Relaxed structures from a DFT study of PF3 adsorbed on Si-terminated MnP-type RhSi(011) (axes b < a < c) precovered with 15.2 Si per nm²

They can include metastable forms and reference structures, such as a clean host or a free molecule. Learned potentials proposed many of the starting structures, and made any amorphous part.

A slab (F3PRh48Si72), relaxed in rev-vdW-DF2 with the first 48 atoms held:
124
Lattice="13.2151 0 0 -5.5688 11.9845 0 0 0 27.5" pbc="T T F"
Si 12.645 1.027 6
Si 5.431 1.414 6
Si 7.949 4.023 6
Si 0.735 4.41 6
Si 3.253 7.019 6
Si 9.255 7.406 6
Si -1.443 10.016 6
Si 4.559 10.403 6
Rh 10.353 0.718 6.726
Rh 1.421 2.201 6.726
Rh 5.657 3.714 6.726
Rh 9.94 5.197 6.726
Rh 0.961 6.71 6.726
Rh 5.244 8.194 6.726
Rh -3.735 9.707 6.726
Rh 0.548 11.19 6.726
Rh 3.475 0.243 6.992
Rh 7.711 1.756 6.992
Rh -1.221 3.239 6.992
Rh 3.015 4.752 6.992
Rh 7.298 6.235 6.992
Rh -1.681 7.748 6.992
Rh 2.602 9.231 6.992
Rh 6.838 10.744 6.992
Si 3.701 2.543 7.718
Si 9.702 2.93 7.718
Si -0.995 5.539 7.718
Si 5.006 5.926 7.718
Si 7.524 8.535 7.718
Si 0.31 8.922 7.718
Si 2.828 11.531 7.718
Si -4.386 11.918 7.718
Si 0.161 2.173 8.795
Si 6.162 2.559 8.795
Si 8.68 5.169 8.795
Si 1.466 5.556 8.795
Si 3.984 8.165 8.795
Si -3.23 8.552 8.795
Si -0.712 11.161 8.795
Si 5.289 11.548 8.795
Rh 6.848 0.35 9.521
Rh 11.084 1.863 9.521
Rh 2.152 3.346 9.521
Rh 6.388 4.859 9.521
Rh -2.544 6.343 9.521
Rh 1.692 7.856 9.521
Rh 5.975 9.339 9.521
Rh -3.004 10.852 9.521
Rh 4.229 1.403 9.841
Rh 8.44 2.917 9.812
Rh -0.473 4.399 9.777
Rh 3.755 5.908 9.767
Rh 8.047 7.399 9.792
Rh -0.951 8.911 9.797
Rh 3.368 10.413 9.758
Rh 7.585 11.92 9.788
Si 1.042 10.103 10.433
Si 9.086 0.733 10.495
Si 1.947 1.068 10.522
Si 4.435 3.708 10.498
Si 10.46 4.074 10.476
Si -0.287 6.697 10.523
Si 5.748 7.065 10.501
Si 8.245 9.719 10.458
Si 2.219 6.715 11.544
Si 5.658 0.398 11.637
Si 11.656 0.755 11.578
Si 0.947 3.38 11.576
Si 6.93 3.721 11.635
Si 9.428 6.342 11.595
Si 4.783 9.344 11.604
Si -2.451 9.788 11.646
Rh 2.45 9.033 12.085
Rh -1.347 3.099 12.32
Rh 2.946 4.584 12.313
Rh 7.101 6.053 12.337
Rh 6.787 10.518 12.314
Rh -1.762 7.529 12.37
Rh 8.799 8.509 12.437
Rh 3.31 0.087 12.54
Rh 9.187 4.053 12.533
Rh -0.171 10.059 12.537
Rh 4.114 11.506 12.465
Rh 0.664 1.11 12.594
Rh 7.64 1.545 12.571
Rh 4.946 2.575 12.613
Rh 0.296 5.572 12.605
Rh 4.475 7.127 12.597
Si -2.093 5.336 13.244
Si 10.03 1.796 13.292
Si 2.648 2.378 13.337
Si 5.226 4.888 13.337
Si 0.612 7.873 13.332
Si 6.536 8.26 13.326
Si -4.248 10.818 13.318
Si 1.885 11.113 13.329
Si 2.886 8.228 14.276
Si -0.776 1.927 14.44
Si 6.244 1.36 14.535
Si 1.797 4.532 14.488
Si -0.813 11.411 14.493
Si -0.529 4.22 14.724
Si 3.509 6.062 14.833
Si 7.099 6.119 14.77
Si -2.095 7.626 14.806
Si 6.678 10.377 14.778
Si 2.605 0.377 14.947
Si 8.987 4.762 14.885
Si 9.086 8.689 14.911
Si 4.642 11.44 14.883
Si 8.394 2.487 14.968
Si 4.752 2.981 15.185
Si -0.331 9.154 15.182
Si 2.7 10.266 15.423
Si 10.482 1.55 15.847
Si 2.51 2.601 15.876
Si -2.196 5.493 15.88
Si 6.947 8.22 15.901
Si -4.452 10.785 15.915
Si 5.331 5.103 15.993
P 1.236 9.502 17.151
F 1.017 7.97 17.566
F 0.119 10.344 17.919
F 2.305 9.713 18.351

A slab (F3PRh48Si72), relaxed in rev-vdW-DF2 with the first 48 atoms held:
124
Lattice="13.2151 0 0 -5.5688 11.9845 0 0 0 27.5" pbc="T T F"
Si 12.645 1.027 6
Si 5.431 1.414 6
Si 7.949 4.023 6
Si 0.735 4.41 6
Si 3.253 7.019 6
Si 9.255 7.406 6
Si -1.443 10.016 6
Si 4.559 10.403 6
Rh 10.353 0.718 6.726
Rh 1.421 2.201 6.726
Rh 5.657 3.714 6.726
Rh 9.94 5.197 6.726
Rh 0.961 6.71 6.726
Rh 5.244 8.194 6.726
Rh -3.735 9.707 6.726
Rh 0.548 11.19 6.726
Rh 3.475 0.243 6.992
Rh 7.711 1.756 6.992
Rh -1.221 3.239 6.992
Rh 3.015 4.752 6.992
Rh 7.298 6.235 6.992
Rh -1.681 7.748 6.992
Rh 2.602 9.231 6.992
Rh 6.838 10.744 6.992
Si 3.701 2.543 7.718
Si 9.702 2.93 7.718
Si -0.995 5.539 7.718
Si 5.006 5.926 7.718
Si 7.524 8.535 7.718
Si 0.31 8.922 7.718
Si 2.828 11.531 7.718
Si -4.386 11.918 7.718
Si 0.161 2.173 8.795
Si 6.162 2.559 8.795
Si 8.68 5.169 8.795
Si 1.466 5.556 8.795
Si 3.984 8.165 8.795
Si -3.23 8.552 8.795
Si -0.712 11.161 8.795
Si 5.289 11.548 8.795
Rh 6.848 0.35 9.521
Rh 11.084 1.863 9.521
Rh 2.152 3.346 9.521
Rh 6.388 4.859 9.521
Rh -2.544 6.343 9.521
Rh 1.692 7.856 9.521
Rh 5.975 9.339 9.521
Rh -3.004 10.852 9.521
Rh 4.227 1.407 9.837
Rh 8.442 2.916 9.814
Rh -0.474 4.399 9.776
Rh 3.761 5.917 9.776
Rh 8.054 7.404 9.797
Rh -0.945 8.916 9.807
Rh 3.364 10.408 9.78
Rh 7.583 11.919 9.792
Si 1.049 10.1 10.437
Si 9.093 0.725 10.511
Si 1.948 1.069 10.522
Si 4.433 3.711 10.498
Si 10.459 4.077 10.478
Si -0.288 6.695 10.526
Si 5.762 7.07 10.487
Si 8.247 9.722 10.468
Si 2.215 6.722 11.544
Si 5.648 0.408 11.621
Si 11.651 0.756 11.579
Si 0.949 3.382 11.576
Si 6.933 3.739 11.631
Si 9.441 6.356 11.601
Si 4.789 9.356 11.599
Si -2.454 9.796 11.648
Rh 2.45 9.031 12.151
Rh -1.351 3.101 12.324
Rh 2.946 4.582 12.318
Rh 7.106 6.064 12.342
Rh 6.783 10.526 12.333
Rh -1.752 7.543 12.392
Rh 3.31 0.101 12.545
Rh 7.649 1.568 12.547
Rh 9.192 4.067 12.539
Rh 8.806 8.52 12.452
Rh -0.179 10.06 12.542
Rh 4.111 11.523 12.515
Rh 0.658 1.114 12.586
Rh 4.95 2.577 12.615
Rh 0.298 5.575 12.614
Rh 4.479 7.123 12.572
Si 1.838 11.198 13.245
Si 10.033 1.816 13.308
Si 2.648 2.37 13.341
Si 5.231 4.892 13.339
Si -2.091 5.351 13.251
Si 0.615 7.874 13.31
Si 6.535 8.269 13.329
Si -4.241 10.833 13.328
Si 3.076 8.233 14.28
Si -0.762 1.938 14.445
Si 6.259 1.386 14.528
Si 1.791 4.521 14.483
Si -0.754 11.4 14.508
Si -0.533 4.229 14.728
Si 3.504 6.042 14.842
Si 7.092 6.138 14.776
Si -2.087 7.648 14.823
Si 6.694 10.4 14.79
Si 8.982 4.786 14.886
Si 9.084 8.691 14.927
Si 2.664 0.353 14.961
Si 8.396 2.512 14.974
Si 4.67 11.481 14.953
Si 4.75 2.985 15.19
Si -0.238 9.123 15.172
Si 2.706 10.31 15.299
Si 10.495 1.609 15.867
Si 2.511 2.587 15.878
Si -2.201 5.505 15.883
Si 6.931 8.239 15.908
Si -4.431 10.794 15.924
Si 5.336 5.104 16.003
P 0.921 6.777 17.463
F 2.194 7.648 17.884
F 1.296 5.464 18.287
F -0.104 7.396 18.515

A slab (F3PRh48Si72), relaxed in rev-vdW-DF2 with the first 48 atoms held:
124
Lattice="13.2151 0 0 -5.5688 11.9845 0 0 0 27.5" pbc="T T F"
Si 12.645 1.027 6
Si 5.431 1.414 6
Si 7.949 4.023 6
Si 0.735 4.41 6
Si 3.253 7.019 6
Si 9.255 7.406 6
Si -1.443 10.016 6
Si 4.559 10.403 6
Rh 10.353 0.718 6.726
Rh 1.421 2.201 6.726
Rh 5.657 3.714 6.726
Rh 9.94 5.197 6.726
Rh 0.961 6.71 6.726
Rh 5.244 8.194 6.726
Rh -3.735 9.707 6.726
Rh 0.548 11.19 6.726
Rh 3.475 0.243 6.992
Rh 7.711 1.756 6.992
Rh -1.221 3.239 6.992
Rh 3.015 4.752 6.992
Rh 7.298 6.235 6.992
Rh -1.681 7.748 6.992
Rh 2.602 9.231 6.992
Rh 6.838 10.744 6.992
Si 3.701 2.543 7.718
Si 9.702 2.93 7.718
Si -0.995 5.539 7.718
Si 5.006 5.926 7.718
Si 7.524 8.535 7.718
Si 0.31 8.922 7.718
Si 2.828 11.531 7.718
Si -4.386 11.918 7.718
Si 0.161 2.173 8.795
Si 6.162 2.559 8.795
Si 8.68 5.169 8.795
Si 1.466 5.556 8.795
Si 3.984 8.165 8.795
Si -3.23 8.552 8.795
Si -0.712 11.161 8.795
Si 5.289 11.548 8.795
Rh 6.848 0.35 9.521
Rh 11.084 1.863 9.521
Rh 2.152 3.346 9.521
Rh 6.388 4.859 9.521
Rh -2.544 6.343 9.521
Rh 1.692 7.856 9.521
Rh 5.975 9.339 9.521
Rh -3.004 10.852 9.521
Rh 4.229 1.403 9.841
Rh 8.44 2.917 9.812
Rh -0.473 4.399 9.777
Rh 3.755 5.908 9.767
Rh 8.047 7.399 9.792
Rh -0.951 8.911 9.797
Rh 3.368 10.413 9.759
Rh 7.586 11.92 9.788
Si 1.043 10.103 10.434
Si 9.086 0.733 10.495
Si 1.947 1.068 10.522
Si 4.435 3.708 10.498
Si 10.46 4.074 10.477
Si -0.287 6.697 10.523
Si 5.748 7.065 10.501
Si 8.245 9.719 10.459
Si 2.219 6.716 11.544
Si 5.659 0.398 11.637
Si 11.656 0.755 11.578
Si 0.947 3.38 11.576
Si 6.93 3.721 11.635
Si 9.428 6.342 11.595
Si 4.783 9.344 11.604
Si -2.451 9.788 11.646
Rh 2.45 9.033 12.086
Rh -1.347 3.099 12.32
Rh 2.946 4.584 12.313
Rh 7.101 6.053 12.338
Rh 6.788 10.519 12.314
Rh -1.762 7.529 12.37
Rh 8.799 8.509 12.437
Rh 3.31 0.087 12.54
Rh 9.187 4.053 12.533
Rh -0.171 10.059 12.537
Rh 4.113 11.507 12.465
Rh 0.664 1.11 12.594
Rh 7.64 1.545 12.571
Rh 4.947 2.575 12.614
Rh 0.296 5.572 12.605
Rh 4.475 7.127 12.598
Si -2.093 5.336 13.244
Si 10.03 1.796 13.292
Si 2.648 2.378 13.337
Si 5.226 4.889 13.338
Si 0.611 7.873 13.331
Si 6.536 8.26 13.326
Si -4.247 10.818 13.318
Si 1.885 11.114 13.329
Si 2.885 8.228 14.277
Si -0.776 1.927 14.44
Si 6.245 1.36 14.535
Si 1.797 4.532 14.488
Si -0.812 11.411 14.493
Si -0.529 4.221 14.725
Si 3.509 6.062 14.833
Si 7.098 6.118 14.77
Si -2.094 7.627 14.806
Si 6.68 10.377 14.778
Si 2.606 0.377 14.947
Si 8.988 4.761 14.885
Si 9.087 8.69 14.912
Si 4.643 11.44 14.881
Si 8.394 2.486 14.969
Si 4.753 2.981 15.185
Si -0.329 9.154 15.183
Si 2.701 10.267 15.423
Si 10.483 1.55 15.847
Si 2.51 2.601 15.876
Si -2.197 5.493 15.88
Si 6.948 8.22 15.9
Si -4.45 10.785 15.917
Si 5.331 5.102 15.994
P 1.236 9.507 17.152
F 1.022 7.975 17.568
F 0.114 10.343 17.92
F 2.302 9.724 18.355

A slab (F3PRh48Si72), relaxed in rev-vdW-DF2 with the first 48 atoms held:
124
Lattice="13.2151 0 0 -5.5688 11.9845 0 0 0 27.5" pbc="T T F"
Si 12.645 1.027 6
Si 5.431 1.414 6
Si 7.949 4.023 6
Si 0.735 4.41 6
Si 3.253 7.019 6
Si 9.255 7.406 6
Si -1.443 10.016 6
Si 4.559 10.403 6
Rh 10.353 0.718 6.726
Rh 1.421 2.201 6.726
Rh 5.657 3.714 6.726
Rh 9.94 5.197 6.726
Rh 0.961 6.71 6.726
Rh 5.244 8.194 6.726
Rh -3.735 9.707 6.726
Rh 0.548 11.19 6.726
Rh 3.475 0.243 6.992
Rh 7.711 1.756 6.992
Rh -1.221 3.239 6.992
Rh 3.015 4.752 6.992
Rh 7.298 6.235 6.992
Rh -1.681 7.748 6.992
Rh 2.602 9.231 6.992
Rh 6.838 10.744 6.992
Si 3.701 2.543 7.718
Si 9.702 2.93 7.718
Si -0.995 5.539 7.718
Si 5.006 5.926 7.718
Si 7.524 8.535 7.718
Si 0.31 8.922 7.718
Si 2.828 11.531 7.718
Si -4.386 11.918 7.718
Si 0.161 2.173 8.795
Si 6.162 2.559 8.795
Si 8.68 5.169 8.795
Si 1.466 5.556 8.795
Si 3.984 8.165 8.795
Si -3.23 8.552 8.795
Si -0.712 11.161 8.795
Si 5.289 11.548 8.795
Rh 6.848 0.35 9.521
Rh 11.084 1.863 9.521
Rh 2.152 3.346 9.521
Rh 6.388 4.859 9.521
Rh -2.544 6.343 9.521
Rh 1.692 7.856 9.521
Rh 5.975 9.339 9.521
Rh -3.004 10.852 9.521
Rh 4.227 1.407 9.837
Rh 8.442 2.915 9.813
Rh -0.474 4.4 9.776
Rh 3.762 5.917 9.776
Rh 8.054 7.404 9.797
Rh -0.946 8.916 9.808
Rh 3.363 10.408 9.782
Rh 7.583 11.919 9.793
Si 1.049 10.099 10.438
Si 9.093 0.724 10.511
Si 1.949 1.068 10.52
Si 4.433 3.711 10.499
Si 10.457 4.079 10.475
Si -0.288 6.696 10.526
Si 5.762 7.071 10.487
Si 8.246 9.722 10.469
Si 2.214 6.72 11.545
Si 5.647 0.408 11.621
Si 11.65 0.754 11.577
Si 0.948 3.382 11.575
Si 6.932 3.739 11.632
Si 9.442 6.357 11.602
Si 4.788 9.356 11.6
Si -2.454 9.795 11.648
Rh 2.449 9.029 12.158
Rh -1.352 3.099 12.315
Rh 2.944 4.58 12.317
Rh 7.106 6.064 12.342
Rh 6.783 10.526 12.336
Rh -1.752 7.543 12.396
Rh 3.31 0.1 12.546
Rh 7.649 1.568 12.548
Rh 9.192 4.067 12.538
Rh 8.805 8.519 12.452
Rh -0.179 10.059 12.542
Rh 4.111 11.523 12.518
Rh 0.657 1.113 12.582
Rh 4.95 2.577 12.616
Rh 0.296 5.572 12.613
Rh 4.479 7.122 12.571
Si 1.837 11.199 13.243
Si 10.034 1.82 13.303
Si 2.646 2.369 13.336
Si 5.227 4.894 13.342
Si -2.088 5.348 13.253
Si 0.615 7.871 13.31
Si 6.534 8.27 13.328
Si -4.241 10.833 13.33
Si 3.094 8.233 14.283
Si -0.762 1.944 14.432
Si 6.26 1.383 14.528
Si 1.792 4.529 14.483
Si -0.75 11.394 14.51
Si -0.529 4.233 14.739
Si 7.093 6.141 14.774
Si -2.089 7.646 14.827
Si 6.698 10.402 14.793
Si 8.984 4.79 14.881
Si 3.504 6.045 14.863
Si 9.083 8.691 14.927
Si 2.67 0.347 14.963
Si 8.393 2.517 14.97
Si 4.677 11.485 14.954
Si 4.757 2.985 15.189
Si -0.238 9.117 15.172
Si 2.714 10.313 15.293
Si 10.494 1.616 15.856
Si 2.519 2.585 15.866
Si -2.204 5.505 15.884
Si 6.929 8.24 15.908
Si -4.429 10.793 15.928
Si 5.345 5.101 16.005
P -0.258 2.849 18.198
F -0.006 1.29 18.436
F 11.733 3.014 19.209
F 0.875 3.396 19.181

A slab (F3PRh48Si72), relaxed in rev-vdW-DF2 with the first 48 atoms held:
124
Lattice="13.2151 0 0 -5.5688 11.9845 0 0 0 27.5" pbc="T T F"
Si 12.645 1.027 6
Si 5.431 1.414 6
Si 7.949 4.023 6
Si 0.735 4.41 6
Si 3.253 7.019 6
Si 9.255 7.406 6
Si -1.443 10.016 6
Si 4.559 10.403 6
Rh 10.353 0.718 6.726
Rh 1.421 2.201 6.726
Rh 5.657 3.714 6.726
Rh 9.94 5.197 6.726
Rh 0.961 6.71 6.726
Rh 5.244 8.194 6.726
Rh -3.735 9.707 6.726
Rh 0.548 11.19 6.726
Rh 3.475 0.243 6.992
Rh 7.711 1.756 6.992
Rh -1.221 3.239 6.992
Rh 3.015 4.752 6.992
Rh 7.298 6.235 6.992
Rh -1.681 7.748 6.992
Rh 2.602 9.231 6.992
Rh 6.838 10.744 6.992
Si 3.701 2.543 7.718
Si 9.702 2.93 7.718
Si -0.995 5.539 7.718
Si 5.006 5.926 7.718
Si 7.524 8.535 7.718
Si 0.31 8.922 7.718
Si 2.828 11.531 7.718
Si -4.386 11.918 7.718
Si 0.161 2.173 8.795
Si 6.162 2.559 8.795
Si 8.68 5.169 8.795
Si 1.466 5.556 8.795
Si 3.984 8.165 8.795
Si -3.23 8.552 8.795
Si -0.712 11.161 8.795
Si 5.289 11.548 8.795
Rh 6.848 0.35 9.521
Rh 11.084 1.863 9.521
Rh 2.152 3.346 9.521
Rh 6.388 4.859 9.521
Rh -2.544 6.343 9.521
Rh 1.692 7.856 9.521
Rh 5.975 9.339 9.521
Rh -3.004 10.852 9.521
Rh 4.227 1.406 9.837
Rh 8.442 2.916 9.813
Rh -0.474 4.399 9.777
Rh 3.762 5.917 9.775
Rh 8.055 7.404 9.798
Rh -0.946 8.916 9.808
Rh 3.363 10.408 9.775
Rh 7.584 11.919 9.792
Si 1.046 10.104 10.436
Si 9.091 0.725 10.509
Si 1.949 1.068 10.523
Si 4.435 3.71 10.498
Si 10.458 4.077 10.479
Si -0.29 6.696 10.527
Si 5.763 7.07 10.486
Si 8.247 9.722 10.469
Si 2.213 6.715 11.543
Si 5.652 0.406 11.625
Si 11.654 0.758 11.578
Si 0.946 3.38 11.575
Si 6.933 3.738 11.634
Si 9.442 6.356 11.604
Si 4.787 9.354 11.596
Si -2.452 9.797 11.649
Rh 2.445 9.027 12.133
Rh -1.351 3.102 12.325
Rh 2.944 4.577 12.31
Rh 7.105 6.063 12.341
Rh 6.783 10.525 12.333
Rh -1.751 7.544 12.397
Rh 3.311 0.102 12.548
Rh 7.651 1.564 12.547
Rh 9.192 4.067 12.538
Rh 8.806 8.521 12.454
Rh -0.177 10.061 12.544
Rh 4.114 11.521 12.506
Rh 0.658 1.115 12.588
Rh 4.952 2.577 12.615
Rh 0.296 5.573 12.612
Rh 4.476 7.122 12.569
Si 10.033 1.814 13.306
Si 2.649 2.372 13.341
Si 5.223 4.896 13.343
Si -2.091 5.349 13.258
Si 0.615 7.874 13.306
Si 6.533 8.269 13.325
Si -4.241 10.836 13.329
Si 1.85 11.187 13.261
Si 3.089 8.255 14.267
Si -0.763 1.942 14.446
Si 6.265 1.385 14.529
Si 1.799 4.533 14.48
Si -0.747 11.397 14.512
Si -0.525 4.234 14.736
Si 7.096 6.133 14.773
Si -2.078 7.649 14.83
Si 6.694 10.404 14.789
Si 8.989 4.785 14.887
Si 3.502 6.064 14.86
Si 9.097 8.701 14.925
Si 4.661 11.471 14.944
Si 2.671 0.354 14.963
Si 8.401 2.51 14.976
Si 4.755 2.985 15.188
Si -0.224 9.12 15.177
Si 2.699 10.3 15.339
Si 10.496 1.595 15.865
Si 2.516 2.591 15.876
Si -2.197 5.506 15.885
Si 6.945 8.236 15.894
Si -4.431 10.801 15.926
Si 5.34 5.104 16
P 4.161 8.757 17.943
F 4.913 10.069 18.451
F 2.815 8.952 18.783
F 4.851 7.718 18.937
